Computed values

At the PBEsol ΔSCF on HSE06 geometries level, a Si atom (bonded to 3 Si at 2.35 to 2.42 Å; 2.1 Å from the defect's centre; 8.8 Å into the Si from the interface) at a Si vacancy (charge -2; 8.6 Å into the Si from the interface) in a stack of (110)Si/SiO$_{2}$ structure (remark: atoms' shifts narrowly missed their lab check; one small model of the interface; the frozen core made Si's shifts 12% too large in test molecules) shows a change in the same atom's Si 2p binding energy on introducing the defect of -0.83 eV, a Si 2p chemical shift due to initial-state effects, relative to the same atom in the defect-free system of -0.64 eV and a final-state contribution to the Si 2p core-level shift relative to the same atom without the defect of -0.19 eV.
At the r2SCAN ΔSCF level, the boron-carbon pair (B$_{\mathrm{Si}}$–C$_{\mathrm{Si}}$) in 4H-SiC (4H polytype, charge +1, on the Si site with 4 C at 1.88 to 1.89 Å, atom: Si with 4 C at 1.86 to 1.95 Å, 3.1 Å from the defect) (remark: such values missed their lab check; the frozen core may make Si's shifts 10 to 20% too large) shows a silicon 2p core-electron binding energy minus its value at the same site in the defect-free lattice of 0.53 eV, a Si 2p core-level binding energy shift relative to the average over Si sites in the perfect crystal of 0.51 eV, an initial-state Si 2p binding-energy shift with respect to the corresponding site in the pristine crystal of 0.60 eV and a final-state relaxation contribution to the Si 2p BE shift from the perfect-lattice value at the same site of -0.07 eV.
At the PBEsol ΔSCF on HSE06 geometries level, a Si atom (bonded to 2 O at 1.63 Å and 2 Si at 2.32 to 2.36 Å; bonded to the added O; 1.1 Å into the Si from the interface) at a regular Si-Si bond with added O (charge 0; 0.9 Å into the Si from the interface) in a stack of Si4O5N2 on Si(001) (remark: atoms' shifts narrowly missed their lab check; one small model of the interface; the frozen core made Si's shifts 12% too large in test molecules) shows a change in the same atom's Si 2p binding energy on introducing the defect of 0.53 eV, a Si 2p chemical shift due to initial-state effects, relative to the same atom in the defect-free system of 0.11 eV and a final-state contribution to the Si 2p core-level shift relative to the same atom without the defect of 0.42 eV.
At the r2SCAN ΔSCF on HSE06 geometries level, a Si atom (bonded to 4 C at 1.74 to 1.90 Å; 2.8 Å from the defect's centre; 3.7 Å into the 4H-SiC from the interface at the Si face (0001) of 4H-SiC) at a Si vacancy (charge +1; spin moment 1 μB; 5.8 Å into the 4H-SiC from the interface at the Si face (0001) of 4H-SiC) in a stack of SiO2 on the polar faces of 4H-SiC (remark: atoms' shifts narrowly missed their lab check; one small model of the interface; the mean of any spin-split line; atoms move off their sites; the frozen core made Si's shifts 12% too large in test molecules) shows a change in the same atom's Si 2p binding energy on introducing the defect of 0.50 eV.